Calculated properties

Formula	Space group	System	Functional	Remark	Surface energy [J/m2]
(20-1) Ba8Bi4O3 surface	C2, no. 5	-	r2SCAN+rVV10	-	0.57
(01-12) Ta6C3N surface	R3, no. 146	-	DFT-r2SCAN	-	2.61
Cu2MgO4	I41/amd	(105) surface	r2SCAN+U	may be polar	1.04
(11-20) Cu3Mg2AsO6 surface	R-3c, no. 167	-	DFT-r2SCAN	-	1.00
(105) Ca5Ag3 surface	I4/mcm, no. 140	-	DFT-r2SCAN	perhaps lowered by a distortion	0.64
(40-1) ReGe2 surface	C2/m, no. 12	-	DFT-r2SCAN	-	1.62
(100) ordered Ba0.5Ca0.5Te2 surface	P4/nbm, no. 125	-	DFT-r2SCAN	-	0.41
(210) Sn3Te surface	P4/mmm, no. 123	-	r2SCAN+rVV10	-	0.53
(110) Ti2TaSn surface	Cmcm, no. 63	-	DFT-r2SCAN	-	1.62
NaLa(CO3)2	Pmc21	(111) surface	DFT-r2SCAN	-	0.75
(102) AgZn2InS4 surface	I-42m, no. 121	-	r2SCAN+rVV10	-	0.62
(10-14) Bi4Te2S surface	R-3m, no. 166	-	r2SCAN+D4	perhaps lowered by a distortion	0.52
(01-12) ordered PrTe0.5S0.5 surface	R3m, no. 160	-	r2SCAN+rVV10	-	0.97
(212) Pt2ZnGa surface	P4/mmm, no. 123	-	r2SCAN+rVV10	-	1.53
Ca2V2O7	P-1	(100) surface	DFT-r2SCAN	-	0.53
(310) Sc5CN4 surface	I4/m, no. 87	-	DFT-r2SCAN	-	1.34